First-principles data

At the HSE06 level, monoclinic FeTaO2Se2 [P2/m] shows a largest spin moment on one atom of 3.678 μB.
At the MACE-MPA-0 (machine-learned potential) level, TiVO4 [Pmn21] (+0.5% biaxial strain in the (001) plane) shows an energy relative to the unstrained cell of 0.414 meV/atom and a mean in-plane stress, positive in tension of 1.318 GPa.
According to r2SCAN, tetragonal strontium magnesium tungstate (-3% biaxial strain in the (001) plane) has a static dielectric constant of 19.
According to WC, K2CaH2I2 [P4/mmm] has a calculated smallest direct gap of 3.415 eV.